Simulation summary

Calculations on CuBi₂F₈ (space group C2/m) with MS-B86bl yield a net moment of 0.09 μB/atom.